Ba<sub>3</sub>CeCr<sub>2</sub>O<sub>9</sub> (C2) by r2SCAN+U -> electron mass parallel to the b-axis 12 mₑ, electron effective mass along an axis tilted 18 degrees from [101] 34 mₑ